Q: What does DFT (r2SCAN) give for Cu10Hf7 (110) (Cmce)?
A: The surface energy σ is 2.10 J m-2.

Q: What does DFT (r2SCAN) give for the (010) surface of TmMoO4 (P-1)?
A: The surface energy σ is 1.03 J m-2.

Q: What does DFT (r2SCAN) give for BaGe2Pt (Cmcm)?
A: The G is 35 GPa and the E-modulus is 91 GPa.

Q: What does DFT (r2SCAN) give for BCo32Ge8Si24 (Cm) (spin polarization neglected)?
A: The theoretical band gap Eg is 0.00 eV.

Q: What does DFT (r2SCAN) give for Cu3Er3Sb4 (310) (I-43d) (remark: perhaps lowered by a distortion)?
A: The surface energy σ is 1.03 J m-2.

Task: estimate the HSE06+D3 result for InLiTe2 (I-42d).
Answer: heat of formation -0.71 eV/atom

Q: What does r2SCANh give for Ag4Ga3O32S8Y (C2/m)?
A: The atomic volume is 12.9 Å³ per atom.

Q: What does DFT (r2SCAN) give for Li3N2Y (111) (Ia-3)?
A: The surface energy σ is 1.04 J m-2.